{"formula": "Ca1 Cu1 Ge2 O6", "sg": "C2/c", "xc": "r²SCAN", "hole mass (at 10° from a) [m_e]": 3.1, "hole mass (at 10° from the normal to the ab plane) [m_e]": 11, "hole mass (along b) [m_e]": 16}
{"formula": "copper zinc palladium oxide CuZnPdO₄", "sg": "Imma", "xc": "r²SCAN", "hole mass (along c) [m_e]": 2.0, "hole mass (along b) [m_e]": 5.7, "hole mass (along a) [m_e]": 7.2}
{"formula": "C₂₈H₁₄Cl₂N₄", "sg": "P1̄", "xc": "r2SCAN+rVV10", "hole mass (at 7° from a) [m_e]": 0.30, "hole mass (at 19° from c) [m_e]": 1.2}
{"formula": "Po1 Se2 Sr3", "sg": "P3̄m1", "xc": "r2SCAN+rVV10", "hole mass (in the ab plane) [m_e]": 0.65, "hole mass (along c) [m_e]": 3.1}